Computed values

| compound | system | theory | remark | E$_{t}$ − E$_{v}$ (+1/-1), a-Al$_{2}$O$_{3}$ [eV] |
|---|---|---|---|---|
| Si on Al's site near the interface of amorphous Al2O3 on amorphous SiO2 | 0.1 Å into the amorphous Al2O3 from interface 2, at a site bonded to 4 O | HISS | one site in one model; includes a wider rearrangement of the stack; not converged with the cell's size; the same calculation in HSE06 missed its lab check | 5.29 |